First-principles data

With r²SCAN, we obtain for the (20-21) face of Ag3 Ca1 Ga2 (space group #191) an E_surf of 0.81 J m⁻².
Calculations on Nb1 O5 Sb1 (space group #15) with r2SCAN+rVV10 yield a shear modulus of elasticity of 105 GPa and an E of 271 GPa.